Calculated properties

| Compound | Symmetry | System | Functional | Remark | Highest phonon wavenumber at q = 0 (without LO–TO splitting) [1/cm] | measured |
|---|---|---|---|---|---|---|
| C4N6 | Cmce | 6 GPa | r2SCAN+D3(BJ) | without LO-TO splitting | 2378 | - |
| Sn7Si | R3m | - | GFN1-xTB (tight binding) | without LO-TO splitting | 323 | - |
| ScRu3C | Pm-3m | - | optB86b-vdW | without LO-TO splitting | 551 | - |
| PtAg5 | P-62m | - | GGA-PBEsol | without LO-TO splitting | 184 | - |
| TaSnSe2 | P-6m2 | -1.5% strain applied along the [1-100] axis | r²SCAN | without LO-TO splitting | 281 | - |
| Sr2RhAg | P4/mmm | - | HSE | without LO-TO splitting | 143 | - |
| ScAgTe2 | P-3m1 | - | r²SCAN | without LO-TO splitting | 229 | - |
| Bi3AsSe6 | R3m | biaxial ε∥ = +1%, (0001) plane | rVV10 | without LO-TO splitting | 186 | - |
| Cs2KCo3Se6 | C2/m | biaxial ε∥ = +1.2%, (100) plane | HSE | without LO-TO splitting | 287 | - |
| MgPd2Ga | Fm-3m | - | DFT-LDA | without LO-TO splitting | 295 | - |
| ZrPd3Au2 | Cmmm | - | HSE | without LO-TO splitting | 194 | - |
| BaSr2Pb3S6 | C2/m | on the lattice of BaCa2Pb3S6 | r²SCAN | without LO-TO splitting | 259 | - |
| Li2Te | P6_3/mmc | - | r²SCAN | without LO-TO splitting | 486 | - |
| V3B4 | Immm | -1% strain applied along the [100] axis | r²SCAN | without LO-TO splitting | 914 | - |
| LuInO3 | P2_1/m | - | r2SCAN+D3(BJ) | without LO-TO splitting | 637 | - |
| HfSeH2 | I4mm | - | GGA-PBEsol | without LO-TO splitting | 1684 | - |
| Hf4Cr | I4/m | cell parameters taken from Ta4Cr | r²SCAN | without LO-TO splitting | 269 | - |
| LaLiSTe | R-3m | biaxial ε∥ = -0.75%, (10-10) plane | HSE | without LO-TO splitting | 318 | - |
| NiGe3Se2Te2 | Cm | cell parameters taken from SnGe3Se2Te2 | PET-OMat-S (machine-learned potential) | without LO-TO splitting | 216 | - |
| SrPdH6 | R-3m | -0.75% uniaxial strain along [0001] | GGA-PBEsol | without LO-TO splitting | 1973 | - |
| Pb2Ge3C | Cm | - | r²SCAN | without LO-TO splitting | 602 | - |
| Cd6SeS3Te2 | C2 | under +3.6% shear between [100] and [010] | Stillinger-Weber (force field) | without LO-TO splitting | 366 | - |
| rock-salt SnTe | Fm-3m | +1% biaxial strain in the (111) plane | PBEsol+SOC | without LO-TO splitting | 26 | unstrained SnTe (rock salt, Fm-3m): zone-centre TO phonon = 3.2 meV (4 K) |
| Sc3TiRh2 | P4mm | - | GGA-PBEsol | without LO-TO splitting | 273 | - |